Simulation summary

- melt-quenched amorphous Zr2Al2O7, interstitial Co atom: HSE06 hybrid DFT (remark: this method missed its lab check; a learned potential made the glass; only 2 of 6 sites gave a value) σ of the vertical level E − EV over sites, q = +3 → +4 0.24 eV
- melt-quenched amorphous InGaZnO4, interstitial C atom: HSE06 hybrid DFT (remark: this method missed its lab check; a learned potential made the glass; only 3 of 6 sites gave a value) σ of the vertical level E − EV over sites, q = -2 → -1 0.28 eV
- melt-quenched amorphous Si4N2O5, Bi on the Si site: HSE06 hybrid DFT (remark: this method missed its lab check in oxides; a learned potential made the glass; HSE06 spreads holes too much in silica; only 2 of 6 sites gave a value) σ of the vertical level E − EV over sites, q = 0 → +1 0.36 eV, σ of the vertical level E − EV over sites, q = -1 → 0 0.52 eV
- amorphous TiO2, Ge on Ti's site: HSE06 hybrid DFT (remark: this method missed its lab check; a learned potential made the glass; only 2 of 6 sites gave a value) σ of the vertical level E − EV over sites, q = +1 → 0 0.27 eV
- amorphous Hf2Si2O5N2, Os on Hf's site: HSE06 hybrid DFT (remark: this method missed its lab check in oxides; a learned potential made the glass) σ of the vertical level E − EV over sites, q = +2 → +1 0.68 eV, σ of the vertical level E − EV over sites, q = +1 → 0 0.36 eV, σ of the vertical level E − EV over sites, q = 0 → +1 0.19 eV, σ of the vertical level E − EV over sites, q = 0 → -1 0.29 eV, σ of the vertical level E − EV over sites, q = -1 → 0 0.37 eV, σ of the vertical level E − EV over sites, q = -1 → -2 0.48 eV
- melt-quenched amorphous Al2HfO5, Mg on the Hf site: HSE06 hybrid DFT (remark: this method missed its lab check; a learned potential made the glass) σ of the vertical level E − EV over sites, q = -1 → -2 0.37 eV
- melt-quenched amorphous LaAlO3, O vacancy: HSE06 hybrid DFT (remark: this method missed its lab check; a learned potential made the glass) σ of the vertical level E − EV over sites, q = +2 → +1 0.28 eV, σ of the vertical level E − EV over sites, q = +1 → +2 1.00 eV, σ of the vertical level E − EV over sites, q = +1 → 0 0.57 eV, σ of the vertical level E − EV over sites, q = 0 → +1 0.86 eV, σ of the vertical level E − EV over sites, q = -1 → 0 0.38 eV
- amorphous SiO2, interstitial Ag: HSE06 hybrid DFT (remark: this method missed its lab check; a learned potential made the glass; HSE06 spreads holes too much in silica) σ of the vertical level E − EV over sites, q = +2 → +1 0.19 eV, σ of the vertical level E − EV over sites, q = +1 → 0 0.22 eV, σ of the vertical level E − EV over sites, q = 0 → +1 0.47 eV, σ of the vertical level E − EV over sites, q = 0 → -1 0.14 eV, σ of the vertical level E − EV over sites, q = -1 → 0 0.77 eV